Simulation summary

- TiNa8O6 in I-4: DFT-r2SCAN density 2.59 g/cm^3, energy relative to competing phases 91 meV atom⁻¹, cohesive energy 3.86 eV/atom
- rutile PdO2, without spin polarization: DFT-r2SCAN density 7.16 g/cm^3, cohesive energy 3.66 eV/atom, electronic DOS g(EF) 0.671 per eV per atom; vs experimental value: PdO2 (rutile, P42/mnm): density = 7.44 g/cm³ (powder, pycnometric)
- W2LaN3 in P2/m: DFT-r2SCAN density 10.92 g/cm^3, energy relative to competing phases 251 meV atom⁻¹, cohesive energy 6.47 eV/atom, electronic DOS g(EF) 0.23 per eV per atom
- Ti2Hf5B2 in P2_1/m: DFT-r2SCAN density 10.88 g/cm^3, energy relative to competing phases 33 meV atom⁻¹, cohesive energy 6.31 eV/atom, electronic DOS g(EF) 0.59 per eV per atom
- V3Li2O5 in P-1: r²SCAN+U density 4.54 g/cm^3, energy relative to competing phases -12 meV atom⁻¹
- Bi4B18SeS17 in P-3m1: r²SCAN+rVV10 density 3.98 g/cm^3, energy relative to competing phases 45 meV atom⁻¹, cohesive energy 4.86 eV/atom
- Nb2V5Cu3 in P3m1: DFT-r2SCAN density 7.46 g/cm^3, energy relative to competing phases 48 meV atom⁻¹, cohesive energy 4.78 eV/atom, electronic DOS g(EF) 0.76 per eV per atom
- TlCs2Sb in Fm-3m: r²SCAN+rVV10 density 5.66 g/cm^3, energy relative to competing phases 247 meV atom⁻¹, cohesive energy 1.92 eV/atom
- Al3Pt7O6 in P-3m1: DFT-r2SCAN density 13.78 g/cm^3, energy relative to competing phases 41 meV atom⁻¹, cohesive energy 5.84 eV/atom, electronic DOS g(EF) 0.52 per eV per atom
- Rh2Se3 in R-3c, without spin polarization: r²SCAN+rVV10 density 7.83 g/cm^3, cohesive energy 4.46 eV/atom, electronic DOS g(EF) 0.06 per eV per atom
- Nb2MgCaO6 in P4_2/nmc: DFT-r2SCAN density 4.96 g/cm^3, energy relative to competing phases 129 meV atom⁻¹, cohesive energy 6.27 eV/atom, electronic DOS g(EF) 0.30 per eV per atom
- ordered W0.5Mo1.5N3 in P6_322: DFT-r2SCAN density 8.61 g/cm^3, cohesive energy 5.92 eV/atom, electronic DOS g(EF) 0.017 per eV per atom
- Co3YSi in I-4m2: DFT-r2SCAN density 6.65 g/cm^3, energy relative to competing phases 122 meV atom⁻¹, cohesive energy 4.91 eV/atom, electronic DOS g(EF) 0.54 per eV per atom
- Lu2Fe9Ga in P-6m2: DFT-r2SCAN density 8.71 g/cm^3, energy relative to competing phases 81 meV atom⁻¹, cohesive energy 4.52 eV/atom, electronic DOS g(EF) 0.50 per eV per atom
- ScCu3O6 in P-3m1: DFT-r2SCAN density 5.05 g/cm^3, cohesive energy 4.60 eV/atom
- AlLiHO in Pm, without spin polarization: r²SCAN+rVV10 density 2.19 g/cm^3, cohesive energy 4.22 eV/atom, electronic DOS g(EF) 0.036 per eV per atom
- Li8Mn3Si4O15 in P21: r²SCAN+U density 3.06 g/cm^3, energy relative to competing phases 6 meV atom⁻¹
- SnCu3Te4 in I-42m, without spin polarization: r²SCAN+rVV10 density 6.27 g/cm^3, cohesive energy 3.39 eV/atom, electronic DOS g(EF) 0.392 per eV per atom
- Bi2CaSiO6 in Pna2_1: DFT-r2SCAN density 6.69 g/cm^3, energy relative to competing phases 18 meV atom⁻¹, cohesive energy 5.11 eV/atom
- HfNiSe4 in P2: r²SCAN+rVV10 density 7.09 g/cm^3, energy relative to competing phases 25 meV atom⁻¹, cohesive energy 4.65 eV/atom
- MoSc3O6 in R-3: r²SCAN+U density 4.50 g/cm^3, energy relative to competing phases 18 meV atom⁻¹
- BiNi3O6 in R-3: r²SCAN+U+rVV10 density 7.52 g/cm^3, energy relative to competing phases 51 meV atom⁻¹
- Cd4MgPb2BaO8 in I4/mmm: DFT-r2SCAN density 8.19 g/cm^3, energy relative to competing phases 210 meV atom⁻¹, cohesive energy 3.75 eV/atom, electronic DOS g(EF) 0.06 per eV per atom
- WSi3 in I4/mmm: DFT-r2SCAN density 7.70 g/cm^3, energy relative to competing phases 303 meV atom⁻¹, cohesive energy 5.42 eV/atom, electronic DOS g(EF) 0.34 per eV per atom
- Bi7Nd12Na15O36 in P1: r²SCAN+rVV10 density 6.21 g/cm^3, energy relative to competing phases 60 meV atom⁻¹
- RhPtZn2 in P4/mmm: DFT-r2SCAN density 13.04 g/cm^3, energy relative to competing phases 18 meV atom⁻¹, cohesive energy 4.08 eV/atom, electronic DOS g(EF) 0.25 per eV per atom
- Pd3Mn2Mg in Cmme: DFT-r2SCAN density 8.32 g/cm^3, energy relative to competing phases 25 meV atom⁻¹, cohesive energy 3.99 eV/atom, electronic DOS g(EF) 0.20 per eV per atom
- Ni3Pd6Sb in C2/m: DFT-r2SCAN density 10.91 g/cm^3, cohesive energy 4.23 eV/atom, electronic DOS g(EF) 0.756 per eV per atom
- ScTa3N6 in P6322: DFT-r2SCAN density 8.81 g/cm^3, energy relative to competing phases 419 meV atom⁻¹, cohesive energy 6.70 eV/atom
- Ag2CrSi in P4mm, no spin: DFT-r2SCAN density 8.49 g/cm^3, cohesive energy 3.49 eV/atom, electronic DOS g(EF) 0.299 per eV per atom
- Ba2Ge in Pnma: DFT-r2SCAN density 4.86 g/cm^3, energy relative to competing phases 37 meV atom⁻¹, cohesive energy 3.25 eV/atom, electronic DOS g(EF) 0.01 per eV per atom
- D019 Fe3Ga in P63/mmc: DFT-r2SCAN density 8.07 g/cm^3, energy relative to competing phases 38 meV atom⁻¹, cohesive energy 4.30 eV/atom, electronic DOS g(EF) 0.49 per eV per atom